Compound, Space group, Theory, Result
CmIrO4, P21/c, DFT-r2SCAN, mean net Bader charge per curium atom 2.22 e; average QTAIM charge of Ir 2.02 e; average QTAIM charge of O -1.06 e
tetragonal CoRhIr6, No. 123, DFT-r2SCAN, average QTAIM charge of Co 0.62 e; average QTAIM charge of Rh 0.19 e; average QTAIM charge of Ir -0.13 e
α-K3NiO2, -, DFT-r2SCAN, average QTAIM charge of K 0.79 e; average QTAIM charge of Ni 0.28 e; average QTAIM charge of O -1.32 e
triclinic V3SeI3Br4, No. 1, r2SCAN+U+rVV10, average QTAIM charge of V 1.49 e; average QTAIM charge of Se -0.83 e; average QTAIM charge of I -0.43 e; average QTAIM charge of Br -0.59 e